First-principles data

[r²SCAN+rVV10//rev-vdW-DF2] CH₃CH₂NH₂/CoSi₂(110) with mixed Co/Si termination (remark: the same calculation in rev-vdW-DF2 missed its lab check on binding energies): Gibbs free energy change on adsorption (harmonic) at 200 °C and 10 Pa = -0.07 eV, Gibbs free energy change on adsorption (harmonic) at 300 °C and 10 Pa = 0.19 eV, Gibbs free energy change on adsorption (harmonic) at 400 °C and 10 Pa = 0.44 eV
[r²SCAN+rVV10//rev-vdW-DF2] atomic F adsorbed on Al/Cu-terminated η2-CuAl(001) (axes b < c < a) (remark: the same calculation in rev-vdW-DF2 missed its lab check on binding energies): Gibbs free energy change on adsorption (harmonic) at 200 °C and 10 Pa = -4.67 eV, Gibbs free energy change on adsorption (harmonic) at 300 °C and 10 Pa = -4.47 eV, Gibbs free energy change on adsorption (harmonic) at 400 °C and 10 Pa = -4.26 eV
[rev-vdW-DF2] CpH adsorbed on Al/Cu-terminated θ-CuAl2(101) (remark: this method missed its lab check on binding energies): Gibbs free energy change on adsorption (harmonic) at 200 °C and 10 Pa = 0.68 eV, Gibbs free energy change on adsorption (harmonic) at 300 °C and 10 Pa = 0.95 eV, Gibbs free energy change on adsorption (harmonic) at 400 °C and 10 Pa = 1.23 eV
[optB88-vdW//rev-vdW-DF2] Cu(P(CH3)3)Cp adsorbed on Cu(111) (remark: the same calculation in rev-vdW-DF2 missed its lab check on binding energies): Gibbs free energy change on adsorption (harmonic) at 200 °C and 10 Pa = -0.56 eV, Gibbs free energy change on adsorption (harmonic) at 300 °C and 10 Pa = -0.29 eV, Gibbs free energy change on adsorption (harmonic) at 400 °C and 10 Pa = -0.03 eV